Task: estimate the HSE06 result for Cd_{Ba}[0] in tetragonal Ba2CdH6 (space group #139) (36-atom cell, chemical potentials of the pure elements) (remark: doubtful: it includes the strain energy of another functional's geometry).
Answer: formation energy 2.7 eV

Task: estimate the PBEsol result for the (110) surface of Mg3La4Ge (space group P4/mmm) (13.9 Å film).
Answer: calculated band gap 0.0 eV

Task: estimate the PBEsol result for Zr_{i}[0] in orthorhombic ZrRh8Sb2 (space group #71) (calculated in a cell of 33 atoms) (remark: doubtful: the average over energy may be far from the value at the Fermi level itself, and can even change the other way).
Answer: density of states within about 0.4 eV of the Fermi level 0.745 states/eV per atom

Task: estimate the PBEsol+DMFT result for C40 TiSi2 (space group P6222).
Answer: largest lasting moment of a d shell in the paramagnet 0.085 μB, largest instantaneous moment of a d shell 1.635 μB and mass enhancement of the quasiparticles 1.093

Task: estimate the r²SCAN result for the (001) surface of FeAlGe (space group P4/nmm) (21.9 Å film).
Answer: surface energy 1.5 J/m2

Task: estimate the OFR2 result for Hf_{Sc} in trigonal Sc3Ir2Ga3 (space group #157) (substituted fraction x = 1/9) (remark: doubtful: it includes the strain energy of another functional's geometry).
Answer: substitution energy 0.0 eV

Task: estimate the PBEsol result for hexagonal MgAg3Zn3 (space group #176).
Answer: density of states within about 0.4 eV of the Fermi level 0.264 states/eV per atom

Task: estimate the LDA result for a freestanding sheet of trigonal ZrSn2Se6 (space group #162) (N = 2 layers).
Answer: calculated band gap 0.2 eV